| Crystal | System | Functional | Remark | Trap energy ET − EV for the +2/+1 transition, with respect to the a-InGaZnO₄ valence band [eV] |
|---|---|---|---|---|
| interstitial O near the interface of amorphous SiO2 on amorphous InGaZnO4 | 2.9 Å into the amorphous InGaZnO4 from interface 2, bonded to 2 O + 1 Zn at charge +2, bonded to 1 In + 1 Si + 2 Zn at charge -2 | r2SCAN | one site in one model; one charge is only metastable; the glass itself may hold the carrier; its depth differs with its charge; the same calculation in HSE06 missed its lab check | -0.22 |